crystal, space group, lab value, functional, result
BCT-ZnO, -, "ZnO (P63mc): Young's modulus = 123 GPa (298 K, isotropic average from single-crystal elastic constants); ZnO (hexagonal, P63mc): shear modulus = 45 GPa (polycrystal, 293 K)", PET-MAD-S 1.6 (machine-learned potential), GH 34.46 GPa; VRH Young's modulus 95.42 GPa; second-order elastic constant C11 157.6 GPa; second-order elastic constant C12 107.4 GPa; second-order elastic constant C13 127.5 GPa; second-order elastic constant C33 245.5 GPa
Sn8AuPd, C222, -, MACE-MPA-0 (machine-learned potential), GH 9.86 GPa; VRH Young's modulus 27.84 GPa